Calculated properties

Calculations on the Bi_Si defect in orthorhombic HfWSi (Pnma, No. 62) (1 out of 8) with SOGGA yield an electronic density of states near the Fermi level (within about 0.4 eV) of 0.463 states/eV per atom. With SevenNet-l3i5 (machine-learned potential), we obtain for cubic Ti3VN4 (Pm-3m, No. 221) an atomic volume of 9 Å3/atom. With r2SCAN, we obtain for the Cd_Ru defect in marcasite-type ruthenium dinitride (1 out of 8) an energy of substitution of 1.4 eV. Calculations on trigonal CsNa5Bi2 (P3m1, No. 156) with PBEsol yield an atomic volume of 36 Å3/atom. Calculations on orthorhombic Sr4STe2Se (Cmmm, No. 65) with HSE06 yield a mean interatomic distance between tellurium and its 6 nearest neighbouring atoms of 3.226 angstrom. Calculations on tetragonal BaSrAgSbO6 (I-4, No. 82) with PBEsol yield a formation energy of -1.8 eV/atom. Calculations on Nb2S (P4/nmm) with PET-MAD-S 1.6 (machine-learned potential) yield an atomic volume of 18 Å3/atom. With MACE-MPA-0 (machine-learned potential), we obtain for orthorhombic Ni2Rh2Pd (Immm, No. 71) an atomic volume of 13 Å3/atom. With HSE06, we obtain for orthorhombic cobalt sulfarsenide (Pmn2_1, No. 31) a theoretical VBM–CBM gap of 0.8 eV. Experimentally, CoAsS (cobaltite, Pca21) has a band gap of 0.5 eV. With HSE06, we obtain for the (110) surface of Zn3Al (P4/mmm) (9.8 Å film) a theoretical VBM–CBM gap of 0.0 eV. With r2SCAN, we obtain for tetragonal Nb8Au (110) (I4/mmm, No. 139) (13.7-Å-thick slab) a surface energy of 2.6 J/m^2. Calculations on Zn5SSe3Te (R3m) with HSE06 yield a formation energy of -0.8 eV/atom. Calculations on the neutral Vac_Pt defect (site 1 of 4) in tetragonal Ca2HfPt7P3 (I-4m2, No. 119) (calculated in a cell of 26 atoms) with MVS yield an electronic density of states near the Fermi level (within about 0.4 eV) of 0.316 states/eV per atom. With HISS, we obtain for tetragonal Sc3Ru2Ga (P4/mmm, No. 123) an atomic volume of 17 Å3/atom. With DD-RSH-CAM, we obtain for the P_S defect (site 2 of 2) in orthorhombic potassium hydrosulfide (Pmc2_1, No. 26) (1 out of 8) a theoretical HOMO-LUMO energy gap ΔE_HL of 4.038 eV and a net μ_spin per cell of 1 μB. Calculations on tetragonal MgZr2Ti (110) (P4/mmm, No. 123) (6.4-Å-thick slab) with HSE06 yield a theoretical VBM–CBM gap of 0.0 eV. With SCAN+rVV10, we obtain for a neutral Zr vacancy (next to 1 Hf, 12 Zn and 3 Zr) in HfZr3Zn8 (P3m1) (36-atom cell) an electronic density of states near the Fermi level (within about 0.4 eV) of 0.811 states/eV per atom. Calculations on orthorhombic Cs2LiSb (010) (Cmcm, No. 63) (13.1-Å-thick slab) with r2SCAN yield an E_vac − E_CBM of 2.3 eV. With MS-B86bl, we obtain for the Zn_Au defect in orthorhombic LaAuCuGa2 (Cmme, No. 67) (1 out of 6) an electronic density of states near the Fermi level (within about 0.4 eV) of 0.512 states/eV per atom. With HSE06, we obtain for orthorhombic NiPS (Pca2_1, No. 29) an electronic density of states near the Fermi level (within about 0.4 eV) of 0.455 states/eV per atom. With r2SCAN+D3(BJ), we obtain for Si substituting for Se (site 1 of 2) in TaSe2 (Cm) (1 in 24) an energy of substitution of 2.3 eV. With r2SCAN, we obtain for the Ag_Zn defect (site 2 of 3) in orthorhombic MgZnO2 (Pmm2, No. 25) (1 out of 8) a net μ_spin per cell of 1 μB and a largest local spin magnetic moment μ_spin of 0.296 μB. With HSE06, we obtain for rhombohedral CoNi2Au6Ga6 (R3, No. 146) (remark: doubtful: it includes the strain energy of another functional's geometry) a formation energy referenced to the P3m1 phases of CoAu2Ga2 and NiAu2Ga2 of 82.86 meV/atom. With PET-OMat-S (machine-learned potential), we obtain for the neutral Se_Pb defect (next to 4 S and 2 Te) in monoclinic Pb8S5SeTe2 (P2/m, No. 10) (32-atom cell, μ_i = μ_i(pure element)) a defect formation energy of 1.8 eV. Calculations on tetragonal ZrAg4 (110) (I4/m, No. 87) (13.9-Å-thick slab) with HSE06 yield an electronic density of states near the Fermi level (within about 0.2 eV) of 0.303 states/eV per atom. With rigid-ion Morse (force field), we obtain for tetragonal tristrontium aluminate (I4/mmm, No. 139) an incompressibility of 120 GPa. With r2SCAN+SOC, we obtain for the W_Ti defect in tetragonal TiNb2TaC4 (P4/mmm, No. 123) (W doping level: 25%) an electronic density of states near the Fermi level (within about 0.4 eV) of 0.336 states/eV per atom. With r2SCAN+D3(BJ), we obtain for a neutral O vacancy (site 2 of 2) in CuP2O4H4 (P21/c) (44-atom cell, from the pure elements) a defect formation energy of 3.7 eV. With PET-OMAD-S (machine-learned potential), we obtain for monoclinic Ga6In2As7Sb (Cm, No. 8) a formation energy of -0.2 eV/atom. With WC, we obtain for the (110) surface of MnAu2Zn (Fm-3m) (4.4 Å film) (remark: doubtful) a spin polarization near the Fermi level of -29.81 %. With r2SCAN, we obtain for the (100) surface of Nb8Ni (I4/mmm) (9.6 Å film) an electronic density of states near the Fermi level (within about 0.2 eV) of 1.120 states/eV per atom. Calculations on the neutral Vac_Mo defect (site 2 of 2) in orthorhombic Mo2RhPt (Pmm2, No. 25) (32-atom cell, μ_i = μ_i(pure element)) with r2SCAN yield a defect formation energy of 2.7 eV.